First-principles data

Compound & Space group & Theory & Theoretical density [g cm⁻³] & Energy relative to competing phases [meV/atom] & Crystal binding energy relative to isolated atoms [eV/atom] & Total DOS at the Fermi energy [per eV per atom] \\
\hline
Ra₃Ba₂Ge₃ & I4cm & r²SCAN & 6.05 & 29 & 3.05 & 0.40 \\